cubic Ba-Ir-Pt-Zn compound Ba2IrPtZn6 in Fm-3m; r2SCAN meta-GGA; formation energy per atom -0.47 eV per atom
rhombohedral InSnSe2 (indium tin selenide) in R-3m; r²SCAN+rVV10; formation energy per atom -0.47 eV per atom
rhombohedral Cu1 In1 S1 Te1 in R3m; r²SCAN+rVV10; formation energy per atom -0.38 eV per atom
orthorhombic Ti-Pd-Pt compound Ti3Pd2Pt3 in Immm; r2SCAN meta-GGA; formation energy per atom -0.86 eV per atom
cubic Sc-Rh-Zn compound ScRhZn4 in F-43m; r2SCAN meta-GGA; formation energy per atom -0.54 eV per atom
orthorhombic Pd-Ag compound PdAg3 in Pmmn; r2SCAN meta-GGA; formation energy per atom -0.07 eV per atom
monoclinic Ca2PtInO6 (calcium platinum indium oxide) in P21/c; r2SCAN meta-GGA; formation energy per atom -1.98 eV per atom
monoclinic Pd2Pt3Sb2 (palladium platinum antimonide) in C2/m; r2SCAN meta-GGA; formation energy per atom -0.26 eV per atom
orthorhombic Sr-Ga-Sn compound Sr2Ga3Sn in Fmmm; r2SCAN meta-GGA; formation energy per atom -0.63 eV per atom
monoclinic CsTlHgTe2 (cesium thallium mercury telluride) in P2/c; r²SCAN+rVV10; formation energy per atom -0.58 eV per atom
trigonal I1 In1 O6 Ra1 in P312; r2SCAN meta-GGA; formation energy per atom -1.49 eV per atom
orthorhombic La-Ga-Sn compound La4Ga3Sn in Pmm2; r2SCAN meta-GGA; formation energy per atom -0.76 eV per atom
orthorhombic As1 Ba1 Na3 Sb2 Sr2 in Amm2; r²SCAN+rVV10; formation energy per atom -1.04 eV per atom
tetragonal YRhPdGe2 (yttrium rhodium palladium germanide) in P4/nmm; r2SCAN meta-GGA; formation energy per atom -0.87 eV per atom
orthorhombic Y2Te5 (yttrium telluride) in Cmcm; r²SCAN+rVV10; formation energy per atom -1.21 eV per atom
cubic Cs2MnF6 (cesium manganese fluoride) in Fm-3m; r²SCAN+U; formation energy per atom -2.95 eV per atom